Calculated properties

Calculations on Ag2InGaTe4 [I-4] with r²SCAN+rVV10 yield a max. principal κ$_L$ (300 K, BTE, r2SCAN) of 1.50 W/m-K.

With r2SCAN, we obtain for orthorhombic Mg$_2$InPN$_4$ [Pmn2$_1$] a r2SCAN high-frequency relative permittivity of 4.69.

With r2SCAN, we obtain for monoclinic AgV$_3$O$_8$ [P2$_1$/m] a r2SCAN high-frequency relative permittivity of 6.14.

Calculations on RhPd3Bi8 [P2/m] with r²SCAN+rVV10 yield an average volume per atom of 25.9 Å3/atom.

Calculations on cubic Ba$_3$SrO$_4$ [Pm$\bar{3}$m] with r2SCAN yield an average volume per atom of 20.4 Å3/atom.

Calculations on tetragonal GaAlSb$_2$ [P$\bar{4}$m2] with G0W0 with spin-orbit coupling yield a computed E$_g$ of 1.02 eV.

With r2SCAN, we obtain for rhombohedral Ti$_2$CF [R$\bar{3}$m] a bulk elastic modulus of 133 GPa.

Calculations on orthorhombic Cs$_2$CrO$_4$ (caesium chromate) [Pnma] with DD-r²SCANH with spin-orbit coupling yield a computed E$_g$ of 6.61 eV.